Calculated properties

* amorphous SiO2 with 4.1 OH per nm², reaction O-H* + Hf(NMe2)4 → O-Hf(NMe2)3* + HNMe2 (Hf(NMe2)4 = tetrakis(dimethylamido)hafnium) at a full inhibitor layer of methanesulfonic acid (bound by MeSO3H + OH* → CH3SO3* + H2O; 3.4 per nm²), 1.45 nm² cell, gas at 10 Pa: transition-state theory on rev-vdW-DF2//r2SCAN+rVV10 (remark: not checked against measurements; from a constrained structure, not a true saddle; one patch of a glass that a learned potential made; the slab has a lower form; with estimated vibrations) log10 of the surface reaction rate constant relative to the adsorbed state, k in s⁻¹, T = 250 °C -4.5